Calculated properties

Sb substituting for Si at the coincidence interface of C54 TiSi2(001) with Ru(0001), one solute atom per 0.79 nm², matched at 1:3 surface cells, rotated by 29.9°, Ru strained by 2% and 1.4%, with a the shortest axis and c the longest / GGA-PBEsol (remark: the same calculation in r2SCAN missed its lab check; an idealized interface, with no sites tried inside the Ru; the conductor would break within itself first) / ΔW<sub>sep</sub> per solute atom (Rice-Wang), solute on the TiSi<sub>2</sub> fracture surface, negative for embrittlement -1.31 eV
orthorhombic RuSb in Pnma, r²SCAN meta-GGA geometry, axes labelled c, a, b from longest to shortest / PBEsol + Boltzmann transport with a constant mean free path (remark: the same calculation in r2SCAN missed its lab check; a component's sign depends on the scattering that is assumed) / ordinary Hall coefficient for B ∥ a and ω<sub>cτ</sub> ≪ 1 at 295 K (R<sub>H</sub> < 0 for electrons) 3.07 ×10⁻¹⁰ m³/C / ordinary R<sub>H</sub> at 295 K (H ∥ b, low-field limit, negative if electron-like) 0.403 ×10⁻¹⁰ m³/C / 295 K low-field ordinary Hall coefficient (B along c, electrons negative, holes positive) 1.53 ×10⁻¹⁰ m³/C / orientation-averaged normal Hall coefficient at 295 K (low field, negative for n-type conduction) 1.67 ×10⁻¹⁰ m³/C
SiH<sub>2</sub> adsorption on Si(100)-2×1 with a single Cl on each atom of every dimer, intact molecule, surface coverage 0.85 nm^-2 / r²SCAN+rVV10 (remark: not checked against measurements; at best metastable, as a reacted form is lower in r2SCAN+rVV10) / E<sub>slab</sub>+ads − E<sub>slab</sub> − E<sub>ads</sub>,free -1.00 eV
the gas-phase dissociative ionization e⁻ + SiHF2I → SiF2I + H⁺ + 2 e⁻ / r²SCAN-D4//ωB97X-D3(BJ) (remark: not checked against measurements) / thermodynamic energy threshold E<sub>thr</sub> at 0 K 17.35 eV
non-crystalline InGaZnO<sub>4</sub>, O atom (bonded to 2 In, 1 Ga and 1 Zn; 3.39 Å from the defect) at interstitial H (charge +1; as a hydroxyl; nearest metals In at 2.5 Å, In at 2.7 Å, In at 2.7 Å, Ga at 2.7 Å and Ga at 2.8 Å) / r²SCAN (remark: not checked against measurements; a learned potential made the glass; without the cell's charged background, about 0.2 eV higher per unit of positive charge; with the core hole its sign may differ) / initial-state chemical shift of the O 1s binding energy from its mean in the defect-free film 0.00 eV / initial-state ΔBE(O 1s) vs. the same atom without the defect 0.07 eV
Mo(110) (clean) vs. a-SiO<sub>2</sub> (4.1 OH nm⁻²), initial uptake of trimethylgallium after the inhibitor aniline (100 Pa; a layer with a one-molecule gap in each cell wherever it stays), precursor gas at 10 Pa / transition-state theory on rev-vdW-DF2//r²SCAN+rVV10 (no better than guessing on published processes) (remark: this method missed its lab check on sticking probabilities; first steps on ideal surfaces, not a film's selectivity; one patch of a glass that a learned potential made; the slab has a lower form; this approach missed its lab check on selectivity; uptake on Mo(110) may be too high) / decadic logarithm of the uptake rate ratio r(Mo(110))/r(SiO<sub>2</sub>) at 150 °C 1.4 / decadic logarithm of the uptake rate ratio r(Mo(110))/r(SiO<sub>2</sub>) at 250 °C 2.1
hexagonal silicon nitride in P6<sub>3</sub>/m, isostructural with β-Si<sub>3</sub>N<sub>4</sub>, shear plane (0001), shear direction [-12-10], remaining stresses relaxed / GGA-PBEsol / Cauchy shear stress τ under 1.4% shear deformation 1.35 GPa / Cauchy shear stress τ under 3.5% shear deformation 3.37 GPa / Cauchy shear stress τ under 7% shear deformation 6.67 GPa / Cauchy shear stress τ under 10.5% shear deformation 9.88 GPa / Cauchy shear stress τ under 14% shear deformation 13.0 GPa / Cauchy shear stress τ under 17.5% shear deformation 16.0 GPa
gas-phase dissociative ionization e⁻ + SeCl(OMe) → Se(OMe)⁺ + Cl + 2 e⁻ / ωB97M-V//ωB97X-D3(BJ) (remark: not checked against measurements) / thermodynamic energy threshold E<sub>thr</sub> at 0 K 11.37 eV
ScN model cluster Sc(OH)<sub>2</sub>(H<sub>2</sub>O)-NHSc(OH)<sub>2</sub>(H<sub>2</sub>O) at the first transition state of its scandium–nitrogen bond cleavage by HF in aqueous medium, 3 further explicit waters, etchant at 1 mol/L, a path on which the metal first binds the new group; at this point: Sc-F forms / ωB97M-V/SMD//B3LYP-D4 / Wiberg bond index of the Sc–N bond to the leaving group 0.46 / net atomic charge of the scandium centre from intrinsic atomic orbitals 1.40 e / intrinsic atomic orbital (IAO) charge of the departing nitrogen -1.01 e / Wiberg bond index of the forming Sc–F bond 0.07
a Ga dangling bond (backed by three N) with Si in place of the Ga near the interface of SiO2 on the polar faces of Al0.25Ga0.75N, 0.6 Å into the Al0.25Ga0.75N from interface 1, the metal face, (0001), of Al0.25Ga0.75N against SiO2 / HSE (remark: one site in one model; one charge is only metastable; the defect moves or rebonds away from this site; this method missed its lab check) / E(0/-1) − E<sub>V</sub>, with E<sub>V</sub> of Al<sub>0.25</sub>Ga<sub>0.75</sub>N 4.07 eV / E(0/-2) − E<sub>V</sub>, with E<sub>V</sub> of Al<sub>0.25</sub>Ga<sub>0.75</sub>N 4.06 eV / E(-1/-2) − E<sub>V</sub>, with E<sub>V</sub> of Al<sub>0.25</sub>Ga<sub>0.75</sub>N 4.06 eV
zinc blende GeSi in F-43m, substitutional Hf on the Si site, ordered model, charge q = 0 / GGA-PBEsol (remark: from a small supercell, whose images affect the defect strongly) / direction-independent on-site spring constant k of hafnium 12.3 eV/Å²
a-SiO<sub>2</sub> surface terminated by 4.1 Si-CH<sub>3</sub> nm⁻², reaction HfCp(NMe2)3 → Hf(C5H5)(NMe2)2* + NMe2* (opening one of the surface's Si-O bonds; HfCp(NMe2)3 = (cyclopentadienyl)tris(dimethylamido)hafnium), slab cell with a surface area of 1.45 nm² / ωB97M-V//r²SCAN+rVV10 (remark: r2SCAN+rVV10 missed its lab check on barriers; an unconfirmed saddle; may include the release of crowding strain; one patch of a glass that a learned potential made; the slab may have a lower form) / reaction barrier from the adsorbed state 0.93 eV / TS energy relative to separated reactants 0.08 eV
gas-phase reaction Hf(NiPr2)(OMe)3 → HfH(OMe)3 + iPrN=CMe2 / transition-state theory on CCSD(T)//PBE0-D3(BJ) (remark: not checked against measurements; the saddle lies below the separated products) / log10 of the HPL rate constant k∞ in s⁻¹ at 200 °C -6.2 / log10 of the HPL rate constant k∞ in s⁻¹ at 300 °C -2.8 / log10 of the HPL rate constant k∞ in s⁻¹ at 400 °C -0.4
4H-SiC in P63mc, interstitial W, 4H polytype, neutral, 1e20 defects/cm³, averaged over directions / r²SCAN + T-matrix and Boltzmann transport (remark: this method missed its lab check) / drop in κ<sub>lat</sub> at room temperature 77 % / Δ(1/κ) at room temperature 7.6 m K/kW
single-layer MoS<sub>2</sub>, one impact of a neutral 15 eV Ar atom, incident along the normal, on a line that passes 1.44 Å from S at the top and 1.89 Å from S at the top, slab at 0 K / r²SCAN molecular dynamics (remark: not checked against measurements; one trajectory, not a mean) / final number of broken substrate bonds 0.00
reaction Al(Me-amd)(C2H5)2* → Al(Me-amd)(C2H5)* + C2H5* on Al-terminated RuAl(100), Me-amd: N,N'-dimethylacetamidinate / harmonic transition-state theory on r²SCAN+rVV10//rev-vdW-DF2 (remark: the same calculation in rev-vdW-DF2 missed its lab check on barriers) / log10 k<sub>fwd</sub> (s⁻¹) at 200 °C 1.7 / log10 k<sub>fwd</sub> (s⁻¹) at 300 °C 3.5 / log10 k<sub>fwd</sub> (s⁻¹) at 400 °C 4.8 / log10 of the reverse rate coefficient in s⁻¹ per surface site at 300 °C, for unit coverages of the reacting species 6.9 / base-10 logarithm of the reactive sticking coefficient at 300 °C -0.7
O vacancy in amorphous Ga–Zn–O with a cation ratio Ga:Zn of 5:1, structure 7, 174 atoms per cell, E<sub>F</sub> = E<sub>C</sub>, μ = ½E(O<sub>2</sub>) / DD-PBE0 (remark: a learned potential made the glass; not checked against measurements; the highest saddle's energy is only estimated) / combined formation (lowest) and long-range migration energy, E<sub>f</sub> + E<sub>b</sub>, in the +2 charge state 6.22 eV
N/graphene (one N atom, pristine free-standing sheet) / r²SCAN+rVV10 (remark: r2SCAN+rVV10 missed the one such barrier measured; bonds of the sheet break open) / E(TS) − E(sheet) − E(free atom) for passage through the sheet 4.01 eV / energy relative to ½ N2 (at the transition state for passing through) 8.79 eV
aluminum-doped 4H-SiC (P6_3mc) containing 3.0×10²¹ cm⁻³ of substitutional Al_C (6.25% of that sublattice), ordered array of neutral impurities on hexagonal (h) sites, 4 nearest-neighbor Si, pure host's r2SCAN lattice, local symmetry 3m, spin-orbit coupling neglected / HSE06 on r²SCAN geometries (remark: not checked against measurements) / calculated bandgap of the undoped material 3.137 eV
gas-phase reaction AlH(CH3)Cl → Al(CH3) + HCl / transition-state theory on r²SCAN-D4//PBE0-D3(BJ) with Lindemann falloff (remark: the same calculation in ωB97M-V missed its lab check on main-group rates; the saddle lies below the separated products) / log₁₀ of the unimolecular rate constant k<sub>uni</sub> (s⁻¹) at 300 °C in 100 Pa of N<sub>2</sub> -12.4
the reaction NbI5(g) + 17/3 SiH4(g) → NbSi2(s) + 2/3 SiHI3(g) + 3 SiH3I(g) + 13/2 H2(g) / ωB97M(2) with measured sublimation enthalpies and rev-vdW-DF2's formation energy of the solid (remark: the same calculation in ωB97M-V missed its lab check) / change in enthalpy on reaction, ΔH, at 298 K -2.63 eV
amorphous ternary oxide containing indium and zinc in a mole ratio of 1 to 3, O atom (bonded to 1 In and 3 Zn at 1.94 to 2.18 Å), sample 1, generated by quenching, no defect introduced / HSE06 on r²SCAN geometries (remark: such values missed their lab check; a learned potential made the glass) / electric quadrupole coupling constant C_Q of the O-17 nucleus 3.42 MHz
the reaction C2H6* → 2 CH3* on N-terminated ε-TaN(10-11) / rev-vdW-DF2 (remark: this method missed its lab check) / intrinsic activation energy of the surface step, from the adsorbed reactant 1.77 eV / transition-state energy relative to the gas-phase reactant 1.20 eV
initially bare TiN(100), then modified (N replaced by 3 Cl: 1.4 per nm²), recoil ejection of Cl from the surface, primary knock-on atom Cl, 0.95 Å deeper than the outermost atom, 4 Cl–Ti bonds to the slab, directed along the normal toward vacuum, 0.71 nm² cell, 0 K / r²SCAN molecular dynamics (remark: not checked against measurements; the fragment may still share charge with the slab where its flight was stopped) / estimated outward kinetic energy of the ejected Cl atom after a recoil of 4.784 eV 0.07 eV
PH<sub>3</sub> adsorbed on Si-terminated t-MoSi<sub>2</sub>(112) / detailed balance with unit sticking on rev-vdW-DF2 (remark: this method missed its lab check on binding energies) / log10 k<sub>des</sub> (s⁻¹) at 200 °C 9.6 / log10 k<sub>des</sub> (s⁻¹) at 300 °C 10.5 / log10 k<sub>des</sub> (s⁻¹) at 400 °C 11.1
hydroxylated monoclinic ZrO<sub>2</sub>(-111) with 4.5 bridging OH nm⁻², reaction Ru(tmm)(CO)3 → Ru(tmm)(CO)2* + CO (Ru(tmm)(CO)3 = tricarbonyl(trimethylenemethane)ruthenium) at a full inhibitor layer of 3-hexyne (bound by hexyne + H* → C6H11*; 3.0 per nm²), less one molecule per cell,, cell footprint 1.33 nm², gas pressure set to 10 Pa / transition-state theory on rev-vdW-DF2//r²SCAN+rVV10 (remark: not checked against measurements; an unconfirmed saddle; the reference layer relaxed to a lower form; the separated products may be too high; with estimated vibrations) / log10 of the net rate per site in s⁻¹ at 150 °C, ignoring competing reactions -21.3 / log10 of the net rate per site in s⁻¹ at 250 °C, ignoring competing reactions -17.4 / log10 of the net rate per site in s⁻¹ at 350 °C, ignoring competing reactions -14.7
β-ZrF4(-111), reaction Zr* + 4 F* + HNMe2(g) → Zr vacancy + ZrF3(NMe2)(g) + HF(g) at a top Zr atom (originally bonded to 6 F), 1.80 nm² cell / ωB97M-V//r²SCAN+rVV10 (remark: r2SCAN+rVV10 missed its lab check on which materials etch) / net reaction energy per atom removed 3.89 eV
tetragonal BaTiO3 in P4mm, interstitial Cr / HSE (remark: the perfect host is probably unstable at 0 K; a lower state may be missing; this method missed its lab check on levels) / spectral width of the emission at room temperature (e⁻ capture, initial q = +3) 0.71 eV
dissociative attachment of an electron to an isolated Mg(NH<sub>2</sub>) molecule yielding NH<sub>2</sub>⁻ and atomic Mg / B2GP-PLYP-D3(BJ)//ωB97X-D3(BJ) (remark: not checked against measurements) / thermodynamic energy threshold E<sub>thr</sub> at 0 K 1.29 eV
orthorhombic Pca2_1 ZrO<sub>2</sub> with Y and Sc on 6.25% and 6.25% of the cation sites and compensating V_O on 3.12% of the O sites, σ = 0, single SQS configuration, Zr<sub>28</sub>Y<sub>2</sub>Sc<sub>2</sub>O<sub>62</sub> / HSE (remark: not checked against measurements; a more distorted form of the stress-free polar phase is lower) / average high-frequency dielectric constant ε<sub>∞</sub> 4.54
gaseous i-C3F7I⁻, doublet, anion of: heptafluoro-2-iodopropane / ωB97X-D3(BJ) / zero-point vibrational energy 1.004 eV
elementary step N<sub>2</sub>H<sub>4</sub>* → NH<sub>2</sub>NH* + H* on NH-covered Rh(111) with 7.9 preadsorbed NH per nm², lateral cell area: 1.01 nm² / harmonic transition-state theory on RPBE//rev-vdW-DF2 (remark: the layer rearranges into a higher form than its reference, and a lower one may exist) / log10 of the reverse rate coefficient in s⁻¹ per surface site at 300 °C, for unit coverages of the reacting species 12.3 / base-10 logarithm of the reaction probability per incident gas molecule at 300 °C, if not blocked by the layer -18.4